Simulation summary

## transjordanite (dinickel phosphide)
r2SCAN results
elastic constant C11: 289 GPa
elastic constant C12: 196 GPa
elastic constant C13: 165 GPa
elastic constant C33: 262 GPa
elastic constant C44: 33.5 GPa

## FeSc4Te (C2/c)
r2SCAN results
NN Sc–Fe separation: 2.63 angstrom
NN Sc–Te separation: 2.98 angstrom